DFT results

When Hf2Zr4Ga3N3 in P1 is calculated with r2SCAN+SOC, the volume per atom is 15.9 Å³/atom.

When Al3NAs2 in Imm2, No. 44 is calculated with PET-MAD-S 1.6 (machine-learned potential), the volume per atom is 17.8 Å³/atom.

We ran PBE0 on CeNa2CsCl6 in R3, No. 146 and found that its volume per atom is 31.6 Å³/atom.

We ran PBEsol on HfSiGe2O8 in C2/m, No. 12 and found that its volume per atom is 9.7 Å³/atom.

When InKC2O6 in R-3, No. 148 is calculated with r2SCAN (remark: without LO-TO splitting), the highest Γ-point phonon frequency is 1415 cm⁻¹.

We ran SevenNet-l3i5 (machine-learned potential) on ZnO2 in Pa-3, No. 205 (-4.5% biaxial strain parallel to (001)) and found that its energy relative to the unstrained structure is 30.08 meV atom⁻¹ and its average in-plane normal stress (+ tensile, − compressive) is -11.32 GPa.

We ran r2SCAN on Mg2Cu4SiGeS8 in Pm, No. 6 and found that its min. optical phonon freq. at Γ (imag. as negative) is 60.18 cm⁻¹.

When Zr2N2O in I4/mmm, No. 139 (-0.8% biaxial strain parallel to (001)) is calculated with LDA (VWN), the calculated energy gap is 1.58 eV.